First-principles data

crystal; system; theory; silicon–silicon separation along the bond to the leaving group [Å]; magnitude of the imaginary frequency ν‡ [1/cm]
third transition state in the aqueous cleavage of the Si-Si bond of SiH(SiH3)(OH)-SiH3 (a cluster model of silicon) by HF2⁻; "3 further explicit waters, etchant at 1 mol/L, associative path; at this point: 2 H transfers"; B3LYP-D4/C-PCM; 3.986; 374